Simulation summary

DFT-PBE predicts that CaF2-type NiSi2 ((111) biaxial strain, ε = +3%) has a DOS at E_F of 0.324 states/eV per atom, a mean Fermi velocity ⟨v_F⟩ of 6.575 10⁵ m/s and an average in-plane stress (tensile positive) of 7.165 GPa.

DFT-PBE predicts that hexagonal CrTe ((0001) biaxial strain, ε = +1%) (remark: not the ground state) has an out-of-plane strain normal to (0001) of -1.255 %.

In the lab, AlAs (F-43m) shows an electronic permittivity of 8.16 (300 K) and a refractive index of 3.2 (sphalerite, at 540 nm). PBE+D3(BJ) predicts that zinc-blende AlAs has a mean clamped-ion dielectric constant of 9.379, a long-wavelength index of refraction (isotropic average) of 3.062 and a birefringence (n_e − n_o) of 0.000.

r2SCAN+rVV10 predicts that Al2Cu [P-3m1] (+2.4% biaxial strain in the (0001) plane) has a near-Fermi-level density of states (DOS, window half-width ≈ 0.2 eV) of 0.229 states/eV per atom.